Simulation summary

compound, space group, case, method, remark, result, expt.
Fe2PtNiN, P4/mmm, -, r²SCAN, -, c13 156.2 GPa; c33 386.6 GPa; c44 90.43 GPa; maximum local spin moment 2.887 μB; orbital part of the moment on the most strongly magnetic element 0.049 μB; Poisson's ratio from the Hill-averaged bulk and shear moduli 0.358, -
PbGeSi4N8, I-4, -, BEEF-vdW, -, c13 156.4 GPa; c33 261.4 GPa; c44 141.1 GPa; Poisson's ratio from the Hill-averaged bulk and shear moduli 0.276; polycrystalline longitudinal elastic wave velocity v_l 7.970 km s⁻¹; transverse sound velocity v_t of the polycrystalline aggregate 4.434 km s⁻¹, -
Au2MnRh5, I4/mmm, -, GGA-PBEsol, not the ground state, c13 180.3 GPa; c33 316.3 GPa; c44 118.9 GPa; maximum local spin moment 2.618 μB; Poisson's ratio from the Hill-averaged bulk and shear moduli 0.308; polycrystalline longitudinal elastic wave velocity v_l 5.117 km s⁻¹, -
Co3Pt4Cu, P4/mmm, -, HSE06, -, c13 166.8 GPa; c33 213.0 GPa; c44 81.31 GPa; maximum local spin moment 2.482 μB; Poisson's ratio from the Hill-averaged bulk and shear moduli 0.346; polycrystalline longitudinal elastic wave velocity v_l 4.191 km s⁻¹, -
Cu5Ni4, I4/mmm, -, GGA-PBEsol, -, c13 167.4 GPa; c33 247.3 GPa; c44 114.1 GPa; maximum local spin moment 0.123 μB; Poisson's ratio from the Hill-averaged bulk and shear moduli 0.330; polycrystalline longitudinal elastic wave velocity v_l 5.595 km s⁻¹, -
Mg3Se2Te2Zn, R3m, -, GGA-PBEsol, -, c13 29.41 GPa; c33 75.13 GPa; c44 13.60 GPa; Poisson's ratio from the Hill-averaged bulk and shear moduli 0.340; polycrystalline longitudinal elastic wave velocity v_l 4.054 km s⁻¹; transverse sound velocity v_t of the polycrystalline aggregate 1.998 km s⁻¹, -
NbWCo9Cu, R3m, -, GGA-PBEsol, -, c13 152.1 GPa; c33 447.5 GPa; c44 95.26 GPa; maximum local spin moment 1.300 μB; Poisson's ratio from the Hill-averaged bulk and shear moduli 0.311; polycrystalline longitudinal elastic wave velocity v_l 6.081 km s⁻¹, -
GeNbRu, P-6m2, -, WC, -, c13 101.0 GPa; c33 381.7 GPa; c44 66.76 GPa; Poisson's ratio from the Hill-averaged bulk and shear moduli 0.322; polycrystalline longitudinal elastic wave velocity v_l 5.977 km s⁻¹; transverse sound velocity v_t of the polycrystalline aggregate 3.060 km s⁻¹, -
FeMn4Ta5, P4/mmm, -, r²SCAN, -, c13 141.3 GPa; c33 451.6 GPa; c44 94.05 GPa; maximum local spin moment 1.401 μB; Poisson's ratio from the Hill-averaged bulk and shear moduli 0.296; polycrystalline longitudinal elastic wave velocity v_l 5.381 km s⁻¹, -
hcp elemental iron, -, -, GGA-PBEsol, -, c13 167.6 GPa; c33 667.9 GPa; c44 186.8 GPa; Poisson's ratio from the Hill-averaged bulk and shear moduli 0.242; polycrystalline longitudinal elastic wave velocity v_l 7.935 km s⁻¹; transverse sound velocity v_t of the polycrystalline aggregate 4.632 km s⁻¹, "Fe (Im-3m): longitudinal speed of sound = 5.85 km/s (293 K, isotropic solid); Fe (α, Im-3m): Poisson's ratio = 0.28 (293 K), transverse speed of sound = 3.24 km/s (298 K)"
As4Pt4Zr3, I-42m, -, r²SCAN, -, c13 103.4 GPa; c33 166.7 GPa; c44 52.60 GPa; Poisson's ratio from the Hill-averaged bulk and shear moduli 0.344; polycrystalline longitudinal elastic wave velocity v_l 4.313 km s⁻¹; transverse sound velocity v_t of the polycrystalline aggregate 2.104 km s⁻¹, -
Sc2O, P-3m1, -, GGA-PBEsol, -, c13 62.32 GPa; c33 209.4 GPa; c44 22.47 GPa; Poisson's ratio from the Hill-averaged bulk and shear moduli 0.318; polycrystalline longitudinal elastic wave velocity v_l 6.662 km s⁻¹; transverse sound velocity v_t of the polycrystalline aggregate 3.445 km s⁻¹, -
SbSc2Te, R-3m, -, GGA-PBEsol, -, c13 53.22 GPa; c33 100.2 GPa; c44 57.44 GPa; Poisson's ratio from the Hill-averaged bulk and shear moduli 0.266; polycrystalline longitudinal elastic wave velocity v_l 4.592 km s⁻¹; transverse sound velocity v_t of the polycrystalline aggregate 2.592 km s⁻¹, -
CdH6Sr2, P-3m1, -, r²SCAN, -, c13 27.60 GPa; c33 91.26 GPa; c44 39.11 GPa; Poisson's ratio from the Hill-averaged bulk and shear moduli 0.218; polycrystalline longitudinal elastic wave velocity v_l 4.675 km s⁻¹; transverse sound velocity v_t of the polycrystalline aggregate 2.808 km s⁻¹, -
BGaN2, P3m1, -, GGA-PBEsol, -, c13 108.3 GPa; c33 688.4 GPa; c44 127.3 GPa; Poisson's ratio from the Hill-averaged bulk and shear moduli 0.263; H_V (empirical estimate) 20.86 GPa; polycrystalline longitudinal elastic wave velocity v_l 9.034 km s⁻¹, -
CoMn3, P4/nmm, -, GGA-PBEsol, doubtful, c13 173.3 GPa; c33 359.0 GPa; c44 196.1 GPa; maximum local spin moment 0.687 μB; Poisson's ratio from the Hill-averaged bulk and shear moduli 0.247; polycrystalline longitudinal elastic wave velocity v_l 6.964 km s⁻¹, -
AlAuMg2Te4, I-42m, -, GGA-PBEsol, -, c13 38.55 GPa; c33 57.92 GPa; c44 17.83 GPa; Poisson's ratio from the Hill-averaged bulk and shear moduli 0.356; polycrystalline longitudinal elastic wave velocity v_l 3.521 km s⁻¹; transverse sound velocity v_t of the polycrystalline aggregate 1.664 km s⁻¹, -
AsCs2PSr2, P4mm, -, GGA-PBEsol, -, c13 13.73 GPa; c33 34.95 GPa; c44 4.28 GPa; Poisson's ratio from the Hill-averaged bulk and shear moduli 0.309; polycrystalline longitudinal elastic wave velocity v_l 2.825 km s⁻¹; transverse sound velocity v_t of the polycrystalline aggregate 1.485 km s⁻¹, -
NbRh2, I4/mmm, -, r²SCAN, -, c13 185.3 GPa; c33 375.1 GPa; c44 121.0 GPa; Poisson's ratio from the Hill-averaged bulk and shear moduli 0.348; polycrystalline longitudinal elastic wave velocity v_l 5.581 km s⁻¹; transverse sound velocity v_t of the polycrystalline aggregate 2.691 km s⁻¹, -
GaMgNi6, P4/mmm, -, GGA-PBEsol, -, c13 150.4 GPa; c33 232.5 GPa; c44 124.2 GPa; maximum local spin moment 0.375 μB; Poisson's ratio from the Hill-averaged bulk and shear moduli 0.303; polycrystalline longitudinal elastic wave velocity v_l 5.878 km s⁻¹, -
AuZn, P4/mmm, fixed TaAu cell, r²SCAN, -, c13 61.77 GPa; c33 74.58 GPa; c44 6.39 GPa; Poisson's ratio from the Hill-averaged bulk and shear moduli 0.436; polycrystalline longitudinal elastic wave velocity v_l 2.618 km s⁻¹; transverse sound velocity v_t of the polycrystalline aggregate 0.879 km s⁻¹, -
F2HTl, P6_3/mmc, -, GGA-PBEsol, -, c13 22.71 GPa; c33 37.82 GPa; c44 2.26 GPa; Poisson's ratio from the Hill-averaged bulk and shear moduli 0.434; polycrystalline longitudinal elastic wave velocity v_l 2.343 km s⁻¹, -
At2Cl2Cs2Ge, I4/mmm, -, r²SCAN, -, c13 4.79 GPa; c33 26.47 GPa; c44 2.22 GPa; Poisson's ratio from the Hill-averaged bulk and shear moduli 0.317, -
AlFe3Sn2, P6/mmm, -, GGA-PBEsol, -, c13 56.84 GPa; c33 253.0 GPa; c44 61.62 GPa; maximum local spin moment 1.719 μB; orbital part of the moment on the most strongly magnetic element 0.064 μB; Poisson's ratio from the Hill-averaged bulk and shear moduli 0.278, -